Calculated properties

According to r2SCAN meta-GGA, β-BeO (uniaxial [100] strain of -1%) has a hole effective mass (harmonic mean over directions) of 1.224 mₑ, an E_strained − E_unstrained of 0.700 meV per atom and a σ_uniaxial (tensile > 0) of -2.803 GPa. According to r2SCAN+D4, C4Br2F6Te (C2/c, monoclinic) has a hole effective mass (harmonic mean over directions) of 2.424 mₑ. At the r2SCAN meta-GGA level, Zr2TiS3Se3 (R3, rhombohedral) shows a hole effective mass (harmonic mean over directions) of 0.275 mₑ. At the r2SCAN meta-GGA level, Sr3VN3 (Cmcm, orthorhombic) (remark: doubtful) shows a hole effective mass (harmonic mean over directions) of 2.271 mₑ. According to DFT-LDA, SnAsSe (Pnna, orthorhombic) has a hole effective mass (harmonic mean over directions) of 0.576 mₑ. According to r2SCAN meta-GGA, LiYbTe2 (Imma, orthorhombic) (remark: doubtful) has a hole effective mass (harmonic mean over directions) of 0.383 mₑ. At the optPBE-vdW level, Br3F (Cmc21, orthorhombic) shows a hole effective mass (harmonic mean over directions) of 2.608 mₑ. At the r2SCAN meta-GGA level, PbSrAsSbO6 (F-43m, cubic) (remark: doubtful) shows a hole effective mass (harmonic mean over directions) of 0.601 mₑ. At the rVV10 level, C22Cl14 (C2/m) shows a hole effective mass (harmonic mean over directions) of 0.867 mₑ. According to r2SCAN meta-GGA, chalcopyrite ZnSiAs2 (I-42d, tetragonal) (uniaxial [001] strain of +2.4%) has a hole effective mass (harmonic mean over directions) of 0.183 mₑ, an E_strained − E_unstrained of 3.167 meV per atom and a σ_uniaxial (tensile > 0) of 2.068 GPa. At the r2SCAN meta-GGA level, ordered Hg0.2Zn0.8S0.4Te0.6 (Cm, monoclinic) (-2.25% (001) biaxial strain, out-of-plane dimension fixed) shows a hole effective mass (harmonic mean over directions) of 0.231 mₑ, an E_strained − E_unstrained of 11.45 meV per atom and a mean in-plane stress σ∥ (positive = tensile) of -3.210 GPa. At the r2SCAN meta-GGA level, MoAl2SbO8 (Cmmm) (remark: not the ground state) shows a hole effective mass (harmonic mean over directions) of 1.405 mₑ and a largest single-site spin moment (m_max) of 0.887 μ_B. At the r2SCAN meta-GGA level, MnZnSc4Se8 (F-43m) shows a hole effective mass (harmonic mean over directions) of 0.348 mₑ and a largest single-site spin moment (m_max) of 4.379 μ_B. According to r2SCAN meta-GGA, InGaO3 (P61, hexagonal) (uniaxial [0001] strain of -1%) (remark: doubtful) has a hole effective mass (harmonic mean over directions) of 5.679 mₑ. At the rSCAN level, Cs2YScSe4 (P-3m1, trigonal) shows a hole effective mass (harmonic mean over directions) of 0.568 mₑ. According to rVV10, C28H16N2 (C2/c, monoclinic) (shear strain of +2.4% between the [010] and [001] directions) (remark: doubtful: the cell isn't fully relaxed) has a hole effective mass (harmonic mean over directions) of 4.287 mₑ, an E_strained − E_unstrained of 0.024 meV per atom and a shear stress component of 0.040 GPa.